Calculated properties

1. Zn4SSePoTe (space group I-4): PBEsol longitudinal wave velocity of the polycrystalline aggregate 3.895 km/s, transverse elastic wave velocity in the polycrystal 2.050 km/s, Debye temperature ΘD from the average sound velocity 233.8 K
2. Ti4IrRh (space group P4/mmm): PET-OMat-S (machine-learned potential) formation energy from the elements -0.7 eV/atom
3. W2MoGe2Si4 (110) surface (space group I4mm), slab thickness = 9.1 Å: HSE06 calculated Eg 0.0 eV
4. BaAuIn2Ge (space group I4mm), neutral In monovacancy (V_In), 25-atom supercell, elemental reference states: r²SCAN+SOC (remark: doubtful: it includes the strain energy of another functional's geometry) formation energy E_f 0.9 eV
5. ordered Ta0.25Nb0.75W (space group Pmmm), Mo at the W position (Mo_W) (next to 8 Nb), 12.5% Mo substitution: vdW-DF-cx density of states N(E) averaged over approximately EF ± 0.4 eV 0.689 states/eV per atom
6. Mg3Sc4Rh (110) surface (space group P4/mmm), slab thickness = 6.9 Å: r²SCAN+D3(BJ)-ATM (remark: doubtful: the cells may be in different spin or electronic states, so their differences needn't come from the stated change) magnetic moment 0.0 μ_B/atom
7. IrRhCo2 (space group I-4m2), (100) surface, 3.6 Å film: PBEsol+DMFT highest long-lived on-site d-electron moment in the paramagnetic (PM) phase 1.667 μ_B, maximum equal-time d-shell moment 1.926 μ_B
8. Rb2SrCr2O8 (space group R-3m): r2SCAN me* 2.96 m_e
9. VPt12Au3 (space group P4/mmm), neutral O interstitial defect (O_i), supercell size: 32 atoms: LDA density of states N(E) averaged over approximately EF ± 0.4 eV 1.066 states/eV per atom
10. Ba2Ir3RhGa10 (space group Cm): MACE-MPA-0 (machine-learned potential) formation energy from the elements -0.5 eV/atom
11. wolframite-type ScNbO4 (010) surface (space group P2/c), slab thickness = 17.0 Å: mBEEF EA 3.4 eV
12. Sc5BiTe4 (010) surface (space group Immm), slab thickness = 5.8 Å: SevenNet-l3i5 (machine-learned potential) surface formation energy 0.2 J/m^2
13. Mo2Co5Rh (space group Amm2): MACE-MPA-0 (machine-learned potential) bulk modulus 238 GPa
14. CaRuGa2 (11-20) surface (space group R-3m), slab thickness = 10.5 Å: r2SCAN mean nearest-neighbour distance 2.625 Å, slab thickness d between the centres of the outermost atoms 8.460 Å, minimum distance between any two atoms 2.434 Å
15. LaPtCu4 (space group P-6m2), Ag substituting for Pt, 1 in 6: r²SCAN+rVV10 density of states N(E) averaged over approximately EF ± 0.4 eV 0.470 states/eV per atom
16. In3NAsSb (space group Cm): PET-OMAD-S (machine-learned potential) bulk modulus 58 GPa